First-principles data

Crystal; System; Method; Remark; Result
Y adatom on a free-standing InSe monolayer containing a single top-layer Se vacancy; relaxed adsorption geometry, approach from above; r2SCAN+rVV10; this method missed its lab check; height above the sheet's mid-plane 3.35 Å
self-trapped holes (a peroxide at charge +2) in amorphous In-Zn oxide (In:Zn = 5:1); mean value for sites at the upper edge of the valence band; HSE06 (relaxed in HSE06); "a learned potential made the glass; not checked against measurements, and a related check on crystals missed"; effective correlation energy U -0.90 eV